Simulation summary

Crystal; Space group; Case; Method; Maximum atom-resolved spin moment [μ_B]
cubic MnZrF6; Fm-3m; -0.5% biaxial strain in the (001) plane; PBEsol+U; 4.695